DFT results

## Sn2LaTaO6 (tin lanthanum tantalum oxide) (R-3)
GGA-PBE results
density ρ: 6.864 g/cm3
average distance from each atom to its closest neighbor: 2.124 angstrom
cell parameter a: 6.324 angstrom
lattice parameter c: 13.69 angstrom
average of the 3 shortest interatomic distances from the Sn site: 2.335 angstrom

## NiSr2TeO6 (I4/m)
GGA-PBEsol results
density ρ: 6.191 g/cm3
average distance from each atom to its closest neighbor: 2.076 angstrom
cell parameter a: 5.514 angstrom
lattice parameter c: 8.071 angstrom
average of the 4 shortest interatomic distances from the Ni site: 2.027 angstrom
lab value: NiSr2TeO6 (monoclinic distorted perovskite, C2/m): density 6.15 g/cm³ (X-ray density, X-ray diffraction)